rev-vdW-DF2//r2SCAN+rVV10 gives the reaction [C6H5S]* + Mo(CO)6 → [C6H5S]Mo(CO)5* + CO at a full inhibitor layer of benzenethiol (bound by PhSH + OH* → C6H5S* + H2O; 2.7 per nm²) on amorphous Al2O3 with 7.2 OH/nm² (lateral cell area: 1.11 nm²) (remark: not checked against measurements; from a constrained structure, not a true saddle; one patch of a glass that a learned potential made; the slab has a lower form) a transition-state energy (relative to the separated reactants) of 0.57 eV and an activation barrier (from the adsorbed state) of 1.32 eV.

r2SCAN+rVV10 predicts that the reaction O-H* + MoO2Cl2 → O-MoO2Cl* + HCl at a full inhibitor layer of aniline (bound by aniline + OH* → C6H6N* + H2O; 3.9 per nm²), less one molecule per cell, on amorphous Ta2O5 with 4.7 OH/nm² (lateral cell area: 1.27 nm²) (remark: not checked against measurements; one patch of a glass that a learned potential made; the slab has a lower form) has a transition-state energy (relative to the separated reactants) of 0.00 eV, an activation barrier (from the adsorbed state) of 0.66 eV, a shift of the transition-state energy by the inhibitor (inhibited less uninhibited surface, each at its best site) of 1.25 eV, a reaction energy (from the separated reactants to the adsorbed products) of -0.57 eV and a reaction energy (from the separated reactants to the separated products) of -0.24 eV.